First-principles data

Crystal	Space group	Case	Functional	Result
AgBS<sub>2</sub>	I-42d, tetragonal	(001) plane strained biaxially by -1%	GGA-PBEsol	strain energy per atom 1.186 meV atom⁻¹; mean in-plane stress (negative in compression) -1.174 GPa
FeSeS	Pmn2<sub>1</sub>, orthorhombic	shear strain of +1.5% between the [010] and [001] directions	SOGGA	strain energy per atom 1.499 meV atom⁻¹; σ<sub>shear</sub> 2.252 GPa